With rigid-ion Morse (force field), we obtain for MgZn2O3 [P3m1, #156] a mean atomic volume of 11.8 Å³ per atom.
With HSE06, we obtain for Cd2SSe [I41/amd, #141] (+1.5% biaxial strain in the (001) plane) a mean atomic volume of 22.0 Å³ per atom.
Calculations on HgPAs [R3m, #160] with PET-OMat-S (machine-learned potential) (remark: doubtful: it relaxed to a cell whose proportions differ from the given one's by over 8%) yield a mean atomic volume of 27.9 Å³ per atom.
Calculations on Al3GaP2As2 [Amm2, #38] (-1.6% uniaxial strain along [100]) with r2SCAN yield a mean atomic volume of 21.4 Å³ per atom.